Calculated properties

Task: estimate the HSE06 on r²SCAN+rVV10 geometries result for an unsupported 6-cation-layer ZrO2 (001) slab cleaved from the tetragonal P42/nmc phase (hkl for a 3.6 × 3.6 × 5.2 Å cell, 2 O_ads (peroxo) per 26 Å² cell per side) (remark: not checked against measurements).
Answer: γ_surf (mean of both faces, relative to the crystal and free O2 at 0 K) 1.98 J/m², energy with respect to the bulk monoclinic (P21/c) phase and isolated O2 at 0 K 627.5 meV per cation, bulk energy of the parent phase with respect to monoclinic P21/c bulk 95.3 meV per cation, E_ads per O bound as peroxide (vs. bare film + O2, negative if favorable) 0.570 eV, absolute electrostatic potential energy difference between the vacuum regions on either side of the slab 0.00 eV and change in ionization potential relative to the bare film (from the bulk VBM, averaged over both surfaces) 0.27 eV